Calculated properties

formula, symmetry, functional, remark, formation energy referenced to the P21/m phases of AsSeBr and AsSeI [meV per atom]
As4Se4I3Br, Cm, DFT-LDA, doubtful: it includes the strain energy of another functional's geometry, 1.706